Calculated properties

gas-phase ligand-exchange reaction WH2Cl3 + BH3 → WH3Cl2 + BH2Cl
functional: ωB97X-D3(BJ)
reacting B-H bond distance in reactant 2: 1.20 Å
Mayer bond order of the second reactant's reacting boron–hydrogen bond: 0.98
net atomic charge of B in the second reactant from Hirshfeld analysis: 0.18 e